DFT results

At the HSE06-D3//r2SCAN+rVV10 level, WF₆ adsorbed on low-cristobalite SiO₂(101) with a surface F density of 4.9 nm⁻² (molecularly adsorbed at 0.61 per nm²) (remark: not checked against measurements) shows an E_slab+ads − E_slab − E_ads,free of -0.34 eV.